DFT results

## O vacancy with added NH near the interface of amorphous SiO₂ on amorphous InGaZnO₄, 0.8 Å into the amorphous InGaZnO4 from interface 1
r2SCAN meta-GGA results
remark: one site in one model; a metastable level in HSE06; includes a wider rearrangement of the stack; the same calculation in HSE06 missed its lab check
E(+2/+1) − E_V, with E_V of amorphous InGaZnO₄: 0.65 eV